{"formula": "SnAsS", "sg": "P3̄m1, trigonal", "xc": "HSE06", "calculated band gap E_g [eV]": 0.0}
{"formula": "wurtzite LiBr", "xc": "HSE06", "calculated band gap E_g [eV]": 6.2, "expt.": "LiBr (NaCl structure, Fm-3m): band gap 7.6 eV"}
{"formula": "Mg₂LiNaP₂", "sg": "F4̄3m, cubic", "xc": "r2SCANh", "calculated band gap E_g [eV]": 2.4}
{"formula": "Cs3RbCaCr3Br6Cl6", "sg": "R-3", "xc": "HSE06", "calculated band gap E_g [eV]": 2.1}